Simulation summary

B1 scandium monoselenide by DFT-r2SCAN -> ħω_p (r²SCAN) 6.01 eV, r2SCAN square-wire resistivity ρ (w = 8 nm, T = 300 K) 72.3 micro-ohm cm, ρ_ph(77 K) from Ziman's formula with r2SCAN 14.24 micro-ohm cm, phonon-limited (1/ρ)(dρ/dT) at T = 300 K from r2SCAN 0.34 % per K, electron transport lifetime τ_tr at 300 K (Drude model, r2SCAN) 2.1 fs, ρ_max/ρ_min over crystal directions in r2SCAN 1
TlSbSe2 (R3m) by DFT-HSE06 -> computed bandgap 0.36 eV; vs measured: TlSbSe2 (monoclinic, P21): band gap = 0.82 eV (single crystal)
HgPSe2S (P-1, triclinic) by DFT-r2SCAN -> effective hole mass m_h* along the direction of largest mass 1.72 m0, vertical energy spacing from the valence band edge to the next band below 0.51 eV, minimum CB to CB+1 separation ΔE_min around the CBM 0.41 eV, closest approach in energy of the top valence band to the next lower band around the VBM 0.26 eV, in-plane m*_h,min (r²SCAN) 0.58 m0, in-plane m*_h,max/m*_h,min (r2SCAN) 2.8
NaY2AgSe4 (P2/m) by r2SCAN+rVV10 -> atomic volume 24.4 Å^3/atom
SrPbO2 (P21/m, monoclinic) by rev-vdW-DF2 -> magnetic moment per atom 0.00 μB/atom
LaAuSb2 (P4/nmm), element: Au by r2SCAN, with a core hole -> average Au 4f7/2 core-electron binding energy (CEBE) in the core-hole approach 84.13 eV, ΔE_B of Au 4f7/2 (max − min over sites) 0.00 eV
Hg3RhSe2F5 (C2/m, monoclinic) by DFT-HSE06 -> computed minimum vertical gap between the valence and conduction bands 2.51 eV
Zr5Ga3H (P63/mcm, hexagonal) by DFT-r2SCAN -> magnetic moment per atom 0.00 μB/atom
potassium cyanamide (C2/m, monoclinic) by DFT-r2SCAN (remark: without LO-TO splitting) -> highest Γ-point phonon frequency 2012 cm^-1
MnCu2P2 (P-4m2, tetragonal) by DFT-r2SCAN -> formation energy -0.19 eV per atom
silver orthosilicate (P42/n, tetragonal) by DFT-r2SCAN -> computed minimum vertical gap between the valence and conduction bands 1.47 eV
Ca6Y2NiPt (Amm2) by DFT-r2SCAN -> magnetic moment per atom 0.00 μB/atom
LiZrCl4 (P2/m, monoclinic) by HSE06+D3 -> computed bandgap 1.41 eV
Na2NiIrH6 (Fm-3m, cubic), element: H by a learned potential, harmonic, on a structure that the potential relaxed and DFT didn't -> lowest Γ-point optical phonon frequency from a machine-learned potential (negative if imaginary) 187 cm^-1, highest Γ-point phonon frequency without LO-TO splitting (machine-learning potential) 1898 cm^-1, lowest phonon frequency at cell-doubling wavevectors from a machine-learning potential (negative if imaginary) 83 cm^-1, MLIP minimum phonon frequency ω_min (negative if imaginary, otherwise 0) 0 cm^-1, MLIP maximum phonon frequency 1900 cm^-1, average phonon frequency from a machine-learning interatomic potential 697 cm^-1
cubic cesium silver bismuth chloride by an optimally tuned hybrid with spin-orbit coupling -> computed bandgap 3.46 eV; vs measured: band gap = 2.77 eV (double perovskite)
Ru2ZnTe (Fm-3m) by DFT-r2SCAN -> formation energy 0.07 eV per atom
Hg2NbCl7 (Cc, monoclinic) by r2SCAN+rVV10 -> magnetic moment per atom 0.00 μB/atom
CaPb2Bi2Sb2 (R-3m) by DFT-r2SCAN -> atomic volume 34.5 Å^3/atom
K3B6O10Cl (R3m), gap: HSE06, wavelength: 532, thickness: 500 by r2SCAN with independent particles and HSE06's gap, at long wavelengths -> long-wavelength refractive index (IPA) 1.56, independent-particle birefringence Δn in the long-wavelength limit 0.039; vs measured: size of the birefringence = 0.0464 (single crystal, at 1064 nm, minimum deviation)
Ba3CTe (P4/mbm, tetragonal) by r2SCAN+rVV10 -> formation energy -0.50 eV per atom
Cd2ZnTe3 (Imm2, orthorhombic) by r2SCAN+rVV10 with independent particles and r2SCAN+rVV10's gap, where absorption reaches 1 per μm -> E(α = 1 μm⁻¹) 1.40 eV
lithium zirconium nitride (P-3m1, trigonal) by DFT-r2SCAN -> crystal density 4.37 g cm⁻³, E_coh 4.99 eV per atom
In3NbTe4 (I-43m, cubic) by r2SCAN+rVV10 -> magnetic moment per atom 0.00 μB/atom
PdBr2F (Immm) by r2SCAN+rVV10 -> transparency bandwidth above the lowest plasmon energy 3.56 eV, spectral width of the hyperbolic region 0.90 eV, chroma in the L*a*b* color space 2, CIELAB L* 74, CIE a* -2, b* (yellowness/blueness) 0.00
Ba2BiBrCl6 (Imm2, orthorhombic) by r2SCAN+rVV10 -> formation energy -2.17 eV per atom
PbHfCl6 (P-31c, trigonal) by derived from perturbation theory for the dielectric response (r2SCAN) -> refractive index for light polarised along the slowest principal axis 2.00, largest principal value of Z*(Hf) 5.79 e
NaAlSe2 (I-42d) by DFT-HSE06 -> computed bandgap 3.69 eV
TiSiS4 (C2/m, monoclinic) by DFT-r2SCAN -> high-frequency dielectric constant 7.83
Zr5GeSb3 (P63/mcm, hexagonal) by DFT-r2SCAN -> magnetic moment per atom 0.00 μB/atom
SrRhH3 (Pm-3m, cubic) by isotropic Eliashberg theory in PBEsol -> T_c (isotropic Migdal–Eliashberg) 0.0 K
CsK2As (Fm-3m) by r2SCAN+rVV10 -> magnetic moment per atom 0.00 μB/atom
La2Re2I (P63/mmc, hexagonal) by r2SCAN+rVV10 -> formation energy -0.57 eV per atom